r2SCAN meta-GGA run on Li16Nb2ON8 (space group R-3) finished: formation energy = -1.02 eV/atom
r2SCAN+rVV10 run on defect chalcopyrite CdAl2Te4 (space group I-4) finished: formation energy = -0.55 eV/atom